{"formula": "dissociative electron attachment to gas-phase Ga(CF3)2 producing Ga(CF3)⁻ and CF3", "xc": "B2GP-PLYP-D3(BJ)//ωB97X-D3(BJ)", "remark": "not checked against measurements", "thermochemical threshold at 0 K [eV]": 0.50}
{"formula": "the gas-phase dissociative electron attachment e⁻ + InCl2(NH3) → InCl(NH3) + Cl⁻", "xc": "ωB97M-V//ωB97X-D3(BJ)", "remark": "not checked against measurements", "thermochemical threshold at 0 K [eV]": -1.25}
{"formula": "gas-phase ion-pair formation e⁻ + In(vinyl)3 → In(vinyl)2⁺ + C2H3⁻ + e⁻", "xc": "r²SCAN-D4//ωB97X-D3(BJ)", "remark": "not checked against measurements", "thermochemical threshold at 0 K [eV]": 8.32}
{"formula": "dissociative electron ionisation of an isolated MgHCl molecule into MgH⁺, atomic chlorine and 2 outgoing electrons", "xc": "PBE0-D3(BJ)//ωB97X-D3(BJ)", "remark": "not checked against measurements", "thermochemical threshold at 0 K [eV]": 11.81}
{"formula": "reaction HfCl2(NH3)(g) + e⁻ → HfCl(NH3)⁺(g) + Cl⁻(g) + e⁻", "xc": "r²SCAN-D4//ωB97X-D3(BJ)", "remark": "not checked against measurements", "thermochemical threshold at 0 K [eV]": 7.33}
{"formula": "gas-phase ion-pair formation e⁻ + InH(OtBu) → InH⁻ + OtBu⁺ (rearranged) + e⁻", "xc": "PBE0-D3(BJ)//ωB97X-D3(BJ)", "remark": "not checked against measurements", "thermochemical threshold at 0 K [eV]": 7.41}
{"formula": "gas-phase dissociative ionization e⁻ + AuCl(CNMe) → Au(CNMe)⁺ + Cl + 2 e⁻", "case": "CNMe: methyl isocyanide", "xc": "B2GP-PLYP-D3(BJ)//ωB97X-D3(BJ)", "remark": "not checked against measurements", "thermochemical threshold at 0 K [eV]": 11.10}
{"formula": "gas-phase dissociative ionization e⁻ + SnMe3(OAc) → SnMe3 + OAc⁺ (rearranged) + 2 e⁻", "xc": "ωB97M-V//ωB97X-D3(BJ)", "remark": "not checked against measurements", "thermochemical threshold at 0 K [eV]": 11.83}
{"formula": "gas-phase ion-pair formation e⁻ + Ta(NtBu)(OH)2 → Ta(OH)2⁻ + NtBu⁺ (rearranged) + e⁻", "xc": "B2GP-PLYP-D3(BJ)//ωB97X-D3(BJ)", "remark": "not checked against measurements; spin-contaminated", "thermochemical threshold at 0 K [eV]": 11.63}
{"formula": "SbClI + Cl⁺ + 2e⁻ channel in the electron ionization of gas-phase SbCl2I", "xc": "B2GP-PLYP-D3(BJ)//ωB97X-D3(BJ)", "remark": "not checked against measurements", "thermochemical threshold at 0 K [eV]": 16.12}
{"formula": "dissociative electron ionisation of an isolated ZrCl2I molecule into ZrCl2⁺, atomic iodine and 2 outgoing electrons", "xc": "r²SCAN-D4//ωB97X-D3(BJ)", "remark": "not checked against measurements", "thermochemical threshold at 0 K [eV]": 11.00}
{"formula": "Ni(OH) + Cl⁺ + 2e⁻ channel in the electron ionization of gas-phase NiCl(OH)", "xc": "CCSD(T)//ωB97X-D3(BJ)", "remark": "not checked against measurements; spin-contaminated", "thermochemical threshold at 0 K [eV]": 17.18}